Computed values

rev-vdW-DF2 predicts that WCl5/Ti(0001), clean surface (0.84 intact molecules per nm²) (remark: the program warned about an electronic state; at best metastable, as a reacted form is lower in r2SCAN+rVV10) has a min. d(W–Ti), adsorbate W to surface Ti of 2.54 Å.

rev-vdW-DF2 predicts that WCl5 adsorbed on bare TiN(111), ending in Ti (coverage 1.08 per nm², intact) (remark: at best metastable, as a reacted form is lower in r2SCAN+rVV10) has a min. d(W–Ti), adsorbate W to surface Ti of 2.55 Å.